{"formula": "Cd2ZnGe3O9", "sg": "P-3", "xc": "DD-r²SCANH with spin-orbit coupling", "calculated bandgap [eV]": 4.70}
{"formula": "strontium hydroxide fluoride", "sg": "Pmn2_1", "xc": "DFT-r2SCAN", "calculated direct gap Eg^dir [eV]": 5.28}
{"formula": "Ba3HfSb2O9", "sg": "P3m1", "xc": "DFT-HSE06", "calculated bandgap [eV]": 2.83}
{"formula": "MnVTe2", "sg": "R-3m", "case": "element: V", "xc": "PBEsol+U+V (U and V by linear response)", "PBEsol+U+V max. site moment [μ_B]": 4.56}
{"formula": "Sr4AlSi7 (strontium aluminum silicide)", "sg": "R3", "xc": "DFT-r2SCAN", "V/N [Å³ per atom]": 23.9}
{"formula": "SrHCl", "sg": "P4/nmm", "xc": "DFT-r2SCAN", "mass per unit volume [g cm⁻³]": 3.51, "energy relative to competing phases [meV atom⁻¹]": -49, "cohesive energy per atom [eV per atom]": 3.63, "experiment": "density 3.48 g/cm³ (PbClF type, 298 K)"}
{"formula": "SrSb2O2S2", "sg": "P-1", "xc": "an independent-particle absorption spectrum (r²SCAN+rVV10, shifted to HSE06's gap)", "birefringence value (Δn) at λ = 589 nm": 1.637, "refractive index n (λ = 589 nm)": 3.53, "calculated absorption onset relative to the band gap [eV]": 0.16}
{"formula": "cesium strontium trifluoride", "sg": "I4/mcm", "xc": "r²SCAN+rVV10", "V/N [Å³ per atom]": 21.0}